Simulation summary

PBEsol predicts that a (1 1 0) slab of TlPS3 in Immm (10.2 Å film) has a theoretical band gap of 1.69 eV. PBEsol predicts that K replacing Ba in CuIrBa2O6 in I4/m (1 in 6) (remark: not the ground state; doubtful) has a density of states within about 0.4 eV of the Fermi level of 0.657 states/eV per atom, a spin polarisation near the Fermi level of 6.42 %, a net spin moment of the cell of 1.95 μB and a largest spin moment on one atom of 0.686 μB. r2SCAN predicts that Pt replacing Pd (12-fold site) in SnPd7P2 in Fmmm (1 in 21) has a density of states within about 0.4 eV of the Fermi level of 0.418 states/eV per atom. r2SCAN predicts that a (1 0 1) slab of ZrRb2Cl4Br2 in I4/m (6.0 Å film) has an electron affinity of 3.30 eV. PBEsol predicts that a (11-20) slab of Ni2CoMo2Si4 in P-3m1 (5.6 Å film) has a work function of 4.44 eV. HISS gives a (1 0 0) slab of SnCs2BrI3 in Immm (5.8 Å film) an ionization potential of 5.24 eV. r2SCAN gives LuScB2O6 in R-3 a density of 5.276 g/cm³, a mean distance to the nearest neighbour of 1.538 Å, a lattice constant a of 4.838 Å, a lattice constant c of 15.72 Å, a mean distance from Lu to its 6 nearest neighbours of 2.240 Å and a mean distance from Sc to its 6 nearest neighbours of 2.121 Å. PBEsol predicts that Zn2HgMg2Se5 in I-4m2 has a volume of 25.1 Å³/atom. r²SCAN+D3(BJ) gives Ga3InTe3S in Cm a volume of 29.4 Å³/atom. LDA gives Cd2Si2AsP3 in C2 an electron effective mass of 0.30 m_e. PBEsol gives CdK2Rb2P2 in R-3m an elastic Debye temperature of 170.7 K. r2SCAN gives Co3FeB4 in Pm a density of states within about 0.4 eV of the Fermi level of 0.449 states/eV per atom, a spin polarisation near the Fermi level of -24.10 % and a largest spin moment on one atom of 1.719 μB. HLE17 predicts that a two-dimensional structure of PtSn2HfSe8 in Cm (2 layers) has an electron affinity of 6.31 eV. PBEsol gives RuZnCd5 in Immm a density of states within about 0.4 eV of the Fermi level of 0.411 states/eV per atom, a shear modulus (Hill average) of 38.26 GPa, a Young's modulus (Hill average) of 101.0 GPa, a highest zone-centre vibration of the computed cell of 209.6 cm⁻¹, a Poisson's ratio (Hill average) of 0.321 and a longitudinal speed of sound in a polycrystal of 4.012 km/s. LDA gives a film, in (100) orientation, of Bi3Pd2Sr2 (about 11 Å thick (on the ordered crystal's own axes), with Sb for the outermost Bi) a work function of 3.00 eV. HSE06 predicts that Zn4Cd4S7Te in Pm has a theoretical widest gap near the Fermi level of 1.346 eV and a theoretical gap between filled and empty levels of 1.346 eV. vdW-DF-cx predicts that ordered MoTe1.5S0.5 in Cm has a theoretical band gap of 0.77 eV. LDA gives a (0 1 0) slab of Zn4HgS2Te3 in Cm (8.3 Å film) an electron affinity of 3.72 eV. optB88-vdW gives a neutral S antisite on the Se site in Pb4S2SeTe in Pm (32-atom cell, from the pure elements) a formation energy of -0.20 eV. PBEsol predicts that Pd substituting for Co in VIrCoGa in F-43m (1 in 8) has a substitution energy of 0.23 eV. r2SCAN gives a neutral Cs vacancy in IrBaCsH6 in F-43m (72-atom cell, from the pure elements) (remark: doubtful: it includes the strain energy of another functional's geometry) a formation energy of 3.51 eV. PBEsol+DMFT predicts that AlCrTaC in P-6m2 has a largest lasting moment of a d shell in the paramagnet of 0.625 μB, a largest instantaneous moment of a d shell of 2.057 μB and a mass enhancement of the quasiparticles of 1.530. HSE06 predicts that Sb replacing Se (next to 2 Bi, 1 La and 3 Li) in BiLaLi2Se4 in P2/m (1 in 16) has a theoretical widest gap near the Fermi level of 0.539 eV and a theoretical gap between filled and empty levels of 0.000 eV. r²SCAN+rVV10 gives Cl replacing O (6-fold site) in Ru2LaBa3O9 in P6_3/mmc (1 in 18) a net spin moment of the cell of 5 μB and a largest spin moment on one atom of 0.797 μB.